Formula; Space group; System; Theory; Remark; Result; experiment
In3AuNi2; Cmmm; -; DFT-r2SCAN; -; formation energy from the elements -0.23 eV atom⁻¹; -
AlB2-type calcium disilicide; -; -; revPBE; -; formation energy from the elements -0.28 eV atom⁻¹; CaSi2 (C12, R-3m): formation enthalpy -151 kJ/mol, or -0.522 eV/atom (298 K)
GeSi3; P-6m2; -; TASK; -; calculated minimum vertical band gap 1.493 eV; -
nevskite (bismuth monoselenide); -; +1.5% (0001) biaxial strain; PBE+D3(BJ); -; "E_strain 2.904 meV per atom; average in-plane stress (tensile positive) 1.119 GPa"; -
platinum disulfide (PtS2); -; 2D slab, biaxially strained in plane by +4.8%; DFT-PBE; -; "mean nearest-neighbor separation 2.441 angstrom; thickness d from the bottommost to the topmost atom 2.271 angstrom; min. Pt–1NN distance 2.441 angstrom; distance from Pt to its farthest first-shell neighbor 2.441 angstrom"; -
Sn4CuAu3; C2/m; -1% (001) biaxial strain; PET-OMAD-S (machine-learned potential); -; "E_strain 1.324 meV per atom; average in-plane stress (tensile positive) -1.034 GPa"; -
Al7Cu4CoIr4; Cmm2; -; MACE-MPA-0 (machine-learned potential); -; lowest optical phonon frequency at Γ (imaginary shown as negative) 46.45 cm-1; -
Sn4SeS7; -; 2D slab; DFT-r2SCAN; doubtful; VBM depth below vacuum 6.83 eV; -